crystal	case	method	remark	shortest lattice parameter of the pseudocubic cell [Å]	intermediate pseudocubic lattice parameter [Å]	largest pseudocubic lattice parameter [Å]
Sc/H co-doped o-Hf$_{0.5}$Zr$_{0.5}$O$_{2}$ (nonpolar Pbcn, Sc on 3.12% of cation sites, H on 1.56% of anion sites)	stress-free, Zr$_{16}$Hf$_{15}$ScO$_{63}$H SQS supercell, one configuration	r²SCAN+rVV10	not checked against measurements	4.956	5.201	5.680